Computed values

bare Cu(100) slab, reaction MoCl5 → MoCl4* + Cl* at a full inhibitor layer of aniline (bound by aniline → C6H6N* + ½ H2; 3.9 per nm²), 1.01 nm² supercell, gas pressure 10 Pa
functional: transition-state theory on r²SCAN+rVV10
remark: not checked against measurements; from a constrained structure, not a true saddle; the inhibitors move aside, over an unknown barrier; the top may be a constrained point on the way into the layer; with estimated vibrations
log10 of the reverse rate constant in s⁻¹ (400 °C): -0.1

hydroxylated monoclinic HfO2(-111), with 2.3 terminal OH and 2.3 bridging OH per nm², reaction [C4H9S]* + MoO2Cl2 → Cl* + [C4H9S]MoO2Cl* at a full inhibitor layer of butanethiol (bound by BuSH + OH* → C4H9S* + H2O; 3.8 per nm²), less one molecule per cell,, 1.31 nm² cell, gas at 10 Pa
functional: transition-state theory on r²SCAN+rVV10
remark: not checked against measurements; from a constrained structure, not a true saddle; in the adsorbed product the ligand only bridges to the surface; with estimated vibrations
log10 of the reverse rate constant in s⁻¹ (400 °C): 7.6